{"compound": "Cu3VSSe3", "space_group": "R3m", "method": "PBEsol", "ΘD (elastic) [K]": 265.7}
{"compound": "NpP", "space_group": "P-6m2", "method": "SevenNet-0 (machine-learned potential)", "ΘD (elastic) [K]": 218.2}
{"compound": "YbHOSe", "space_group": "P21/m", "method": "PBEsol", "ΘD (elastic) [K]": 269.6}
{"compound": "In3PAs2", "space_group": "Pm", "system": "Pm ordering, 44% unlike pairs", "method": "PET-OMat-S (machine-learned potential)", "ΘD (elastic) [K]": 252.1}
{"compound": "Pt3Au2Ga2", "space_group": "R-3m", "method": "HISS", "ΘD (elastic) [K]": 183.7}
{"compound": "Ti3Mo5", "space_group": "Imm2", "method": "PBEsol", "ΘD (elastic) [K]": 328.2}
{"compound": "NbPtGe", "space_group": "Pnma", "method": "PBEsol", "ΘD (elastic) [K]": 303.3}
{"compound": "NbCrMo4", "space_group": "Cmmm", "method": "HSE06", "ΘD (elastic) [K]": 470.9}
{"compound": "CaCdAs", "space_group": "C2/m", "system": "using the CaZnAs cell parameters", "method": "r²SCAN", "ΘD (elastic) [K]": 245.0}
{"compound": "Li7Nb12N24", "space_group": "P-1", "method": "PBEsol", "ΘD (elastic) [K]": 432.5}
{"compound": "LaKSeTe", "space_group": "R3m", "method": "BLYP", "ΘD (elastic) [K]": 186.4}
{"compound": "AgSc4AlSe8", "space_group": "P-42m", "method": "r²SCAN", "ΘD (elastic) [K]": 159.4}